Calculated properties

We ran HSE06 on K₂PbSe₂ (No. 164) and found that its calculated energy gap is 1.79 eV.
When BiInO3 (R-3) is calculated with DD-r2SCANH, the calculated energy gap is 3.31 eV.
When LaHgAsO (P4/nmm) is calculated with HSE06, the calculated energy gap is 0.85 eV.
When Au₄CaPd (No. 38) is calculated with PBEsol, the calculated energy gap is 0.00 eV.
We ran HSE06 on NiSe (No. 131) (remark: doubtful) and found that its calculated energy gap is 0.38 eV.
When Ti2Pt2GeSi (R3m) is calculated with LDA, the calculated energy gap is 0.86 eV.
We ran DD-r2SCANH on LiO₂Rh (No. 227) and found that its calculated energy gap is 3.32 eV.
We ran MS0 on LaMgNi₂P₂ (No. 164) (-1.5% (11-20) biaxial strain, out-of-plane dimension fixed) and found that its calculated energy gap is 0.00 eV.